Computed values

Q: What does r2SCAN give for CsLiZnSe2 (cesium lithium zinc selenide) [#119]?
A: The ⟨ħω_LO⟩ is 21 meV, the high-frequency dielectric constant ε_∞ used in the polaron model is 4.69 and the static dielectric constant ε_0 in the Fröhlich polaron model is 9.4.

Task: estimate the r²SCAN+rVV10 result for AgZn2AlSe4 (silver zinc aluminum selenide) [#82].
Answer: ⟨ħω_LO⟩ 32 meV and static dielectric constant ε_0 in the Fröhlich polaron model 9.0